Computed values

Compound & Symmetry & Method & Result \\
\hline
C₄H₁₀ClF₂N & P2₁/c, No. 14 & r2SCAN + spin-orbit coupling & spin splitting of the valence band 0.00 meV; VB spin-splitting coefficient α 0.00 eV Å; conduction-band spin splitting 0.00 meV; conduction-band spin-splitting coefficient α 0.00 eV Å \\
RhO(OH) & Pmn21 & r2SCAN + spin-orbit coupling & spin splitting of the valence band 0.00 meV; conduction-band spin splitting 4 meV \\
CaU₂O₇ & R3̄m, No. 166 & r2SCAN + spin-orbit coupling & spin splitting of the valence band 0.00 meV; VB spin-splitting coefficient α 0.00 eV Å; conduction-band spin splitting 0.00 meV; conduction-band spin-splitting coefficient α 0.00 eV Å \\
ZnBeSi₂N₄ & I4̄, No. 82 & r2SCAN + spin-orbit coupling & spin splitting of the valence band 1 meV; conduction-band spin splitting 0.00 meV \\
K₄NaCuO₂S & P4/mmm, No. 123 & r2SCAN + spin-orbit coupling & spin splitting of the valence band 0.00 meV; VB spin-splitting coefficient α 0.00 eV Å; conduction-band spin splitting 0.00 meV; conduction-band spin-splitting coefficient α 0.00 eV Å \\
YCuHfS4 & Imma & r2SCAN + spin-orbit coupling & spin splitting of the valence band 0.00 meV; VB spin-splitting coefficient α 0.00 eV Å; conduction-band spin splitting 0.00 meV; conduction-band spin-splitting coefficient α 0.00 eV Å \\
Li₄Sr₃As₂P₂ & Immm, No. 71 & r2SCAN + spin-orbit coupling & spin splitting of the valence band 0.00 meV; VB spin-splitting coefficient α 0.00 eV Å; conduction-band spin splitting 0.00 meV; conduction-band spin-splitting coefficient α 0.00 eV Å \\
gamma-nitrogen (N) & - & r2SCAN + spin-orbit coupling & spin splitting of the valence band 0.00 meV; VB spin-splitting coefficient α 0.00 eV Å; conduction-band spin splitting 0.00 meV; conduction-band spin-splitting coefficient α 0.00 eV Å \\
C38H12F10N4 & P-1 & r2SCAN + spin-orbit coupling & spin splitting of the valence band 0.00 meV; VB spin-splitting coefficient α 0.00 eV Å; conduction-band spin splitting 0.00 meV; conduction-band spin-splitting coefficient α 0.00 eV Å \\
C15H10CdO6 & P2/c & r2SCAN + spin-orbit coupling & spin splitting of the valence band 0.00 meV; VB spin-splitting coefficient α 0.00 eV Å; conduction-band spin splitting 0.00 meV; conduction-band spin-splitting coefficient α 0.00 eV Å \\
C₄H₉NaO₇ & P1̄, No. 2 & r2SCAN + spin-orbit coupling & spin splitting of the valence band 0.00 meV; VB spin-splitting coefficient α 0.00 eV Å; conduction-band spin splitting 0.00 meV; conduction-band spin-splitting coefficient α 0.00 eV Å \\
FrAl(NH₂)₄ & P4/n, No. 85 & r2SCAN + spin-orbit coupling & spin splitting of the valence band 0.00 meV; VB spin-splitting coefficient α 0.00 eV Å; conduction-band spin splitting 0.00 meV; conduction-band spin-splitting coefficient α 0.00 eV Å \\